Simulation summary

Crystal & Space group & Method & Result \\
\hline
Ti$_4$Ni$_3$SrO$_{12}$ & Im$\bar{3}$ & r²SCAN+U & nickel 3d occupation number per atom 8.2; band center ε_3d − E$_{VBM}$ of occupied Ni states -3.31 eV; titanium 3d occupation number per atom 1.9; band center ε_3d − E$_{VBM}$ of occupied Ti states -3.80 eV; oxygen 2p occupation number per atom 5.0; band center ε_2p − E$_{VBM}$ of occupied O states -3.02 eV \\
SnNi$_{12}$Mn$_3$ & P4/mmm & r²SCAN & tin 5p occupation number per atom 3.1; normalized first moment of the occupied Sn 5p projected density of states about E$_F$ -4.67 eV \\
RuCoAs$_4$ & P2/m & r²SCAN & cobalt 3d occupation number per atom 7.9; band center ε_3d − E$_{VBM}$ of occupied Co states -2.02 eV; ruthenium 4d occupation number per atom 7.3; band center ε_4d − E$_{VBM}$ of occupied Ru states -2.82 eV; arsenic 4s occupation number per atom 1.7; band center ε_4s − E$_{VBM}$ of occupied As states -11.31 eV \\
Ca3MnI8 & R-3m & r²SCAN+U+rVV10 & manganese 3d occupation number per atom 5.3; band center ε_3d − E$_{VBM}$ of occupied Mn states -3.73 eV; iodine 5p occupation number per atom 5.6; band center ε_5p − E$_{VBM}$ of occupied I states -1.49 eV \\
GaZn$_4$Rh & C2/c & r²SCAN & rhodium 4d occupation number per atom 8.7; normalized first moment of the occupied Rh 4d projected density of states about E$_F$ -2.69 eV; zinc 3d occupation number per atom 10; normalized first moment of the occupied Zn 3d projected density of states about E$_F$ -7.82 eV; gallium 4s occupation number per atom 1.5; normalized first moment of the occupied Ga 4s projected density of states about E$_F$ -7.18 eV \\
Am$_2$CoRaS$_5$ & I4/mcm & r²SCAN & cobalt 3d occupation number per atom 7.4; normalized first moment of the occupied Co 3d projected density of states about E$_F$ -2.75 eV; americium 6d occupation number per atom 2.0; americium 5f occupation number per atom 6.4; normalized first moment of the occupied Am 5f projected density of states about E$_F$ -0.80 eV; sulfur 3p occupation number per atom 4.8 \\
WZr$_2$Si$_2$ & P4/mbm & r²SCAN & zirconium 4d occupation number per atom 3.2; normalized first moment of the occupied Zr 4d projected density of states about E$_F$ -2.62 eV; tungsten 5d occupation number per atom 5.1; normalized first moment of the occupied W 5d projected density of states about E$_F$ -2.12 eV; silicon 3p occupation number per atom 2.9; normalized first moment of the occupied Si 3p projected density of states about E$_F$ -3.66 eV \\
InPt$_3$Sc$_4$ & P4/mmm & r²SCAN & indium 5p occupation number per atom 2.7; normalized first moment of the occupied In 5p projected density of states about E$_F$ -2.73 eV \\
UCuBa$_2$O$_6$ & I4/mmm & r²SCAN+U & barium 5p occupation number per atom 5.9; band center ε_5p − E$_{VBM}$ of occupied Ba states -11.58 eV; copper 3d occupation number per atom 9.2; band center ε_3d − E$_{VBM}$ of occupied Cu states -3.55 eV; uranium 6d occupation number per atom 1.9; band center ε_6d − E$_{VBM}$ of occupied U states -3.74 eV \\
InPtMgCa & Amm2 & r²SCAN & platinum 5d occupation number per atom 9.3; normalized first moment of the occupied Pt 5d projected density of states about E$_F$ -3.26 eV; indium 5s occupation number per atom 1.5; normalized first moment of the occupied In 5s projected density of states about E$_F$ -5.61 eV; indium 5p occupation number per atom 2.8; normalized first moment of the occupied In 5p projected density of states about E$_F$ -2.47 eV \\
Al$_7$Co$_2$Mn$_2$ & C2/m & r²SCAN & manganese 3d occupation number per atom 5.9; normalized first moment of the occupied Mn 3d projected density of states about E$_F$ -2.32 eV; cobalt 3d occupation number per atom 8.0; normalized first moment of the occupied Co 3d projected density of states about E$_F$ -1.98 eV; aluminum 3p occupation number per atom 2.3; normalized first moment of the occupied Al 3p projected density of states about E$_F$ -4.02 eV \\
Y2Cu4AlGe3 & P-4m2 & r²SCAN & germanium 4s occupation number per atom 1.4; normalized first moment of the occupied Ge 4s projected density of states about E$_F$ -9.22 eV; germanium 4p occupation number per atom 3.3; normalized first moment of the occupied Ge 4p projected density of states about E$_F$ -3.37 eV \\
C$_2$H$_{12}$GaN$_2$O$_{11}$P$_3$ & Cc & r²SCAN+rVV10 & oxygen 2p occupation number per atom 5.0; band center ε_2p − E$_{VBM}$ of occupied O states -2.91 eV \\
TiMgLa$_2$O$_6$ & P2$_1$/c & r²SCAN & oxygen 2p occupation number per atom 4.9; band center ε_2p − E$_{VBM}$ of occupied O states -1.78 eV \\
ZrPu$_2$Rb$_2$Te$_6$ & C2/m & r²SCAN+rVV10 & tellurium 5s occupation number per atom 1.7; band center ε_5s − E$_{VBM}$ of occupied Te states -10.52 eV; tellurium 5p occupation number per atom 4.6; band center ε_5p − E$_{VBM}$ of occupied Te states -2.13 eV \\
BiAuSb & C2 & r²SCAN+rVV10 & antimony 5s occupation number per atom 1.8; normalized first moment of the occupied Sb 5s projected density of states about E$_F$ -9.43 eV; antimony 5p occupation number per atom 3.3; normalized first moment of the occupied Sb 5p projected density of states about E$_F$ -3.33 eV \\